DFT results

Crystal, Space group, System, Theory, Remark, Result
Co2Pt4Ni3, #12, "(001) surface, 12.8 Å film", DFT-PBEsol, -, "near-Fermi-level density of states (DOS, window half-width ≈ 0.2 eV) 1.207 states/eV per atom; electron spin polarization in an energy window around EF -60.34 %; largest local magnetic moment (spin contribution) 1.984 μ_B"
ScFeSi, #139, -, DFT-PBEsol, -, "near-Fermi-level density of states (DOS, window half-width ≈ 0.2 eV) 0.562 states/eV per atom; modulus of rigidity (Hill average) 71.96 GPa; isotropic Young's modulus in the Voigt–Reuss–Hill (VRH) scheme 180.0 GPa; stiffness matrix element C11 244.1 GPa; stiffness matrix element C12 49.04 GPa; stiffness matrix element C13 75.94 GPa"
tetragonal SrNbO3, -, "(100) surface, 5.7 Å film", DFT-r2SCAN, -, "near-Fermi-level density of states (DOS, window half-width ≈ 0.2 eV) 0.582 states/eV per atom"
NbPd, -, "(100) thin film, about 9 Å thick (on the ordered crystal's own axes), with Hf for the outermost Nb", DFT-HSE06, -, "near-Fermi-level density of states (DOS, window half-width ≈ 0.2 eV) 0.509 states/eV per atom"
In2Te, Cmcm, "(100) surface, 4.3 Å film", DFT-HSE06, doubtful, "near-Fermi-level density of states (DOS, window half-width ≈ 0.2 eV) 0.269 states/eV per atom"
Ta4Mo3, R-3m, "(0001) surface, 13.1 Å film", WC, -, "near-Fermi-level density of states (DOS, window half-width ≈ 0.2 eV) 0.862 states/eV per atom"
Ti5NbRu6, #71, "(001) surface, 19.5 Å film", DFT-HSE06, -, "near-Fermi-level density of states (DOS, window half-width ≈ 0.2 eV) 0.383 states/eV per atom"
Y2Pt2In3, #12, "(110) surface, 11.9 Å film", MVS, -, "near-Fermi-level density of states (DOS, window half-width ≈ 0.2 eV) 0.648 states/eV per atom"
ScGaAl, -, "(001) thin film, about 8 Å thick (on the ordered crystal's own axes), with Cd for the outermost Ga", DFT-PBEsol, -, "near-Fermi-level density of states (DOS, window half-width ≈ 0.2 eV) 0.866 states/eV per atom"
Ca6Zn5Sn, #71, "(100) surface, 7.7 Å film", DFT-PBEsol, -, "near-Fermi-level density of states (DOS, window half-width ≈ 0.2 eV) 0.751 states/eV per atom"
Y3PtPd2In3, #189, "(10-10) surface, 19.7 Å film", HSE12s, doubtful, "near-Fermi-level density of states (DOS, window half-width ≈ 0.2 eV) 0.587 states/eV per atom"
SrLa2, #164, "(10-11) surface, 12.4 Å film", DFT-PBEsol, -, "near-Fermi-level density of states (DOS, window half-width ≈ 0.2 eV) 1.608 states/eV per atom"
Ba2Pt4InSn, #164, -, DFT-PBEsol, doubtful, "near-Fermi-level density of states (DOS, window half-width ≈ 0.2 eV) 0.448 states/eV per atom"
NiAgZn4, #12, "(100) surface, 17.2 Å film", DFT-PBEsol, doubtful, "near-Fermi-level density of states (DOS, window half-width ≈ 0.2 eV) 0.292 states/eV per atom"
Ba2Ag, #164, "(10-10) surface, 4.1 Å film", r2SCAN+SOC, -, "near-Fermi-level density of states (DOS, window half-width ≈ 0.2 eV) 1.858 states/eV per atom"
W2IrPt, #123, "(110) surface, 7.7 Å film", DFT-PBEsol, -, "near-Fermi-level density of states (DOS, window half-width ≈ 0.2 eV) 0.807 states/eV per atom"
Ti2PtSi2, #127, -, r2SCAN+SOC, -, "near-Fermi-level density of states (DOS, window half-width ≈ 0.2 eV) 0.568 states/eV per atom"
face-centered cubic palladium, -, -, HISS, -, "near-Fermi-level density of states (DOS, window half-width ≈ 0.2 eV) 1.371 states/eV per atom; average vF 3.921 10⁵ m/s"
NiCu2Sn4, C2/m, "(001) surface, 15.4 Å film", DFT-r2SCAN, -, "near-Fermi-level density of states (DOS, window half-width ≈ 0.2 eV) 0.376 states/eV per atom"
In4AlP4Sb, #119, "(100) surface, 6.3 Å film", DFT-PBEsol, -, "near-Fermi-level density of states (DOS, window half-width ≈ 0.2 eV) 0.119 states/eV per atom"
Zr2ZnIn, P4/mmm, "(110) surface, 6.4 Å film", DFT-HSE06, doubtful, "near-Fermi-level density of states (DOS, window half-width ≈ 0.2 eV) 0.678 states/eV per atom"
Rh4Cu, #166, "(10-11) surface, 6.9 Å film", DFT-HSE06, -, "near-Fermi-level density of states (DOS, window half-width ≈ 0.2 eV) 0.800 states/eV per atom"
Hf2TiC2, C2/m, "(010) surface, 9.2 Å film", DFT-r2SCAN, -, "near-Fermi-level density of states (DOS, window half-width ≈ 0.2 eV) 0.327 states/eV per atom"
AuCu2InSn4, #164, "(11-20) surface, 10.8 Å film", DFT (LDA), -, "near-Fermi-level density of states (DOS, window half-width ≈ 0.2 eV) 0.429 states/eV per atom"